Sb2OSe2 in C2/m
functional: HISS
calculated energy gap: 1.6 eV

Ag<sub>2</sub>GaBSeS<sub>3</sub> in P1
functional: HSE06
calculated energy gap: 2.5 eV